With r²SCAN, we obtain for O-deficient site (V_O) with added N close to the a-Al2O3/a-SiO2 interface (1.2 Å from interface 1 on the amorphous Al2O3 side) (remark: one site in one model; the same calculation in HSE06 missed its lab check) a (0/-1) charge transition level above the VBM of amorphous Al2O3 of 1.49 eV.